crystal; space group; case; theory; result; lab value
MnPd5; Cmmm; -; DFT (r2SCAN); "shear modulus G 62 GPa; modulus of elasticity in tension 166 GPa"; -
Nb2C; No. 164; (0001)-oriented surface; the study of adsorption in BEEF-vdW (on RPBE's structures); BEEF-vdW ensemble uncertainty in the O adsorption energy 0.29 eV; -
Ba2NbN3; No. 15; (010)-oriented surface; DFT (r2SCAN); surface formation energy 0.53 J/m^2; -
ordered Sc0.25Al0.75N; No. 8; -; DFT (r2SCAN); "mass density 3.33 g/cm³; energy relative to the most stable decomposition products 157 meV per atom; cohesion energy 5.86 eV/atom"; -
TiV2; No. 139; -; r2SCAN+rVV10; "mass density 5.44 g/cm³; energy relative to the most stable decomposition products -7 meV per atom; cohesion energy 4.94 eV/atom; density of states at the Fermi level 1.02 per eV per atom"; -
pyrochlore Bi2Sn2O7; No. 227; -; an optimally tuned hybrid (PBE-based); "tuned amount of Fock exchange in the short range 20.9 %; second central moment of the Wannier function used in the tuning procedure 1.63 Å²"; -
WAl12; No. 204; -; revTPSS; cell volume per atom 16.4 A^3/atom; -
Mg2Al2Se5; P-3m1; -; r2SCAN+rVV10; "mass density 3.97 g/cm³; energy relative to the most stable decomposition products 17 meV per atom; cohesion energy 3.94 eV/atom"; -
NaGaTe2; No. 140; -; DFT (r2SCAN); calculated E_g 0.56 eV; -
luzonite Ga0.75Al0.25As; No. 215; -; r2SCAN+rVV10; net magnetic moment μ 0.00 μB per atom; -
MnCo5; P-3m1; -; DFT (r2SCAN); bulk modulus 187 GPa; -
Cu2AlSe3; No. 9; -; r2SCAN+rVV10; cell volume per atom 20.9 A^3/atom; -
In24As7PO56; No. 5; -; hybrid DFT (HSE06); calculated fundamental gap including spin–orbit effects 2.53 eV; -
arsenopyrite-type FeAsSe; -; -; r2SCANh; calculated E_g 1.18 eV; band gap 0.6 eV (arsenopyrite type, ceramic, thermal gap, from data at 600-900 K, resistivity versus temperature)
Sc3AlO6; R-3; neutral O vacancy; r2SCANh; total magnetic moment change ΔM upon vacancy formation 0.00 Bohr magnetons; -
KLiO; Cmce; -; PBE0; net magnetic moment μ 0.00 μB per atom; -
MgZnSn; No. 186; -; DFT (r2SCAN); cell volume per atom 21.1 A^3/atom; -
Cs2AgBiBr6 double perovskite; -; -; DFT (r2SCAN); "splitting between the spin-up and spin-down conduction band minima 0.00 eV; vertical energy gap from the conduction band edge to the next band up 2.25 eV; smallest energy separation to the next band among states near the valence band maximum 0.56 eV; smallest principal effective mass of holes 0.41 mₑ; largest principal effective mass of holes 0.41 mₑ; splitting between the spin-up and spin-down valence band maxima 0.00 eV"; -
orthorhombic CaBi2Ta2O9; -; -; DFT (r2SCAN); ΔE_f -2.61 eV/atom; -
PbZn4Ti5O16; Cm; -; r2SCANh; calculated E_g 3.01 eV; -
KSbTe2; No. 166; -; r2SCAN+rVV10; cell volume per atom 35.0 A^3/atom; -
TlAc4Te3; No. 139; -; r2SCAN+rVV10; calculated E_g 0.00 eV; -
Co3Ru; No. 187; -; DFT (r2SCAN); "maximum local moment m_max 1.94 Bohr magnetons; magnetization 0.00 T; magnitude of the spin polarization at the Fermi level 0.00 %; magnetic energy difference ΔE = E_other − E_FM (lowest-energy other order) -24 meV per magnetic atom"; -
ordered Cd0.2Zn0.8S; No. 156; (11-20)-oriented surface; DFT (r2SCAN); surface formation energy 0.42 J/m^2; -